Computed values

Compound; Case; Method; Remark; Result
gaseous Ni(NH2); name: amidonickel; ωB97X-D3(BJ); -; "q_Hirshfeld(Ni) 0.21 e; net Hirshfeld charge on the amido (NH2) group -0.21 e; Hirshfeld atomic spin population of nickel 0.87; spin population of the amido fragment from Hirshfeld analysis 0.13"
gaseous NiMe2; name: dimethylnickel; ωB97X-D3(BJ); a ground state's spin is unsure; "q_Hirshfeld(Ni) 0.40 e; Hirshfeld charge q(CH3) of each methyl ligand -0.20 e; Hirshfeld atomic spin population of nickel 1.71; Hirshfeld spin population per CH3 ligand 0.15"
gaseous Ni(dmamp)⁻; triplet, anion of: (1-dimethylamino-2-methyl-2-propoxo)nickel; ωB97X-D3(BJ); a ground state's spin is unsure; "q_Hirshfeld(Ni) -0.43 e; Hirshfeld charge on the 1-dimethylamino-2-methyl-2-propoxo ligand -0.57 e; Hirshfeld atomic spin population of nickel 1.78; Hirshfeld spin population on the 1-dimethylamino-2-methyl-2-propoxo ligand 0.22"
gaseous NiMe2⁺; doublet, cation of: dimethylnickel; ωB97X-D3(BJ); -; "q_Hirshfeld(Ni) 0.66 e; Hirshfeld charge q(CH3) of each methyl ligand 0.17 e; Hirshfeld atomic spin population of nickel 1.07; Hirshfeld spin population per CH3 ligand -0.04"
gaseous NiCl2(cod); name: dichloro(1,5-cyclooctadiene)nickel; ωB97X-D3(BJ); -; "q_Hirshfeld(Ni) 0.30 e; Hirshfeld charge per Cl atom -0.34 e; Hirshfeld charge on the 1,5-cyclooctadiene ligand 0.37 e; Hirshfeld atomic spin population of nickel 1.68; Hirshfeld spin density on each chlorine atom 0.09; Hirshfeld spin population on the 1,5-cyclooctadiene ligand 0.13"
gaseous Ni(OH)(Me-amd); name: (N,N'-dimethylacetamidinato)(hydroxo)nickel; ωB97X-D3(BJ); -; "q_Hirshfeld(Ni) 0.40 e; Hirshfeld partial charge of the OH fragment -0.28 e; Hirshfeld charge on the N,N'-dimethylacetamidinato ligand -0.11 e; Hirshfeld atomic spin population of nickel 1.64; unpaired spin population on the hydroxyl ligand from Hirshfeld analysis 0.17; Hirshfeld spin population on the N,N'-dimethylacetamidinato ligand 0.19"
gaseous Ni(vtms)(CO)2; name: dicarbonyl(vinyltrimethylsilane)nickel; ωB97X-D3(BJ); -; "q_Hirshfeld(Ni) 0.01 e; Hirshfeld charge on the vinyltrimethylsilane ligand -0.04 e; Hirshfeld partial charge on each coordinated CO 0.01 e"
gaseous NiCl2(NH3); name: amminedichloronickel; ωB97X-D3(BJ); -; "q_Hirshfeld(Ni) 0.34 e; Hirshfeld charge per Cl atom -0.32 e; Hirshfeld fragment charge of the coordinated ammonia molecule 0.30 e; Hirshfeld atomic spin population of nickel 1.68; Hirshfeld spin density on each chlorine atom 0.12; Hirshfeld spin population of the ammine ligand 0.08"
gaseous Ni(allyl)2⁻; doublet, anion of: bis(allyl)nickel; ωB97X-D3(BJ); -; "q_Hirshfeld(Ni) 0.04 e; Hirshfeld charge on each allyl ligand -0.52 e; Hirshfeld atomic spin population of nickel 0.76; Hirshfeld spin population on each allyl ligand 0.12"
gaseous Ni(C2H4)(CO)3⁺; doublet, cation of: tricarbonyl(ethylene)nickel; ωB97X-D3(BJ); -; "q_Hirshfeld(Ni) 0.16 e; q_Hirshfeld(C2H4) 0.24 e; min. signed Hirshfeld charge on one CO ligand 0.19 e; highest Hirshfeld charge on any carbonyl ligand 0.21 e; Hirshfeld atomic spin population of nickel 0.96; Hirshfeld spin population on the ethylene ligand 0.00"
gaseous NiHCl⁺; doublet, rearranged, cation of: chlorohydridonickel; ωB97X-D3(BJ); -; "q_Hirshfeld(Ni) 0.64 e; q_Hirshfeld(H) 0.20 e; q_Hirshfeld(Cl) 0.16 e; Hirshfeld atomic spin population of nickel 0.98; Hirshfeld atomic spin population of hydrogen 0.00; Hirshfeld atomic spin population of chlorine 0.01"
gaseous Ni(OH)(acac); name: (acetylacetonato)(hydroxo)nickel; ωB97X-D3(BJ); -; "q_Hirshfeld(Ni) 0.43 e; Hirshfeld partial charge of the OH fragment -0.26 e; stockholder (Hirshfeld) charge of the coordinated acetylacetonate -0.18 e; Hirshfeld atomic spin population of nickel 1.65; unpaired spin population on the hydroxyl ligand from Hirshfeld analysis 0.20; Hirshfeld spin population on the acetylacetonato ligand 0.15"